Simulation summary

| compound | system | functional | remark | result |
|---|---|---|---|---|
| α-cristobalite SiO2(101) terminated by 4.9 non-geminal single silanol groups per nm² | reaction O-Ga(NMe2)2* + H → O-Ga(NMe2)(NMeCH2)* + H2 (hydrogen abstraction by a radical; following O-H* + Ga(NMe2)3 → O-Ga(NMe2)2* + HNMe2; the grafted Ga is bonded to one O and one OH of the surface), 1.63 nm² supercell | transition-state theory on ωB97M-V//r2SCAN+rVV10 | not checked against measurements | log10 of the number of barrier crossings per second per free site from the gas at 1 Torr, 100 °C 3.0; log10 of the number of barrier crossings per second per free site from the gas at 1 Torr, 200 °C 3.5; log10 of the number of barrier crossings per second per free site from the gas at 1 Torr, 300 °C 3.8; log10 of the number of barrier crossings per second per free site from the gas at 1 Torr, 400 °C 4.0 |
| β-Si3N4(0001) surface with 6.0 NH2/nm² and 6.0 NH/nm² | reaction N-H* + SiH2Me2 → N-SiHMe2* + H2 (first ligand exchange), cell area 1.50 nm² | transition-state theory on HSE06-D3(BJ)//r2SCAN+rVV10 with a ωB97M-V cluster correction | r2SCAN+rVV10 missed its lab check on barriers | log10 of the number of barrier crossings per second per free site from the gas at 1 Torr and 100 °C -14.6; log10 of the number of barrier crossings per second per free site from the gas at 1 Torr and 200 °C -11.4; log10 of the number of barrier crossings per second per free site from the gas at 1 Torr and 300 °C -9.2; log10 of the number of barrier crossings per second per free site from the gas at 1 Torr and 400 °C -7.7; log10 k for the surface reaction of the adsorbed reactant (k in s⁻¹, 100 °C) -7.8; log10 k for the surface reaction of the adsorbed reactant (k in s⁻¹, 200 °C) -3.6 |
| otherwise hydrogen-covered germanium (110) surface | reaction Si2Cl6(g) → Si2Cl5* + Cl* (dissociative adsorption) at two bonded surface atoms (bare Ge and bare Ge), 1.36 nm² supercell | transition-state theory on HSE06-D3(BJ)//r2SCAN+rVV10 with a ωB97M-V cluster correction | r2SCAN+rVV10 missed its lab check on barriers | log10 of the number of barrier crossings per second per free site from the gas at 1 Torr, 300 °C -0.4; log10 of the number of barrier crossings per second per free site from the gas at 1 Torr, 400 °C -0.3; log10 of the number of barrier crossings per second per free site from the gas at 1 Torr, 500 °C -0.2; log10 k (s⁻¹) for barrier crossing from the adsorbed state, 300 °C 6.9; log10 k (s⁻¹) for barrier crossing from the adsorbed state, 400 °C 7.6; log10 k (s⁻¹) for barrier crossing from the adsorbed state, 500 °C 8.2 |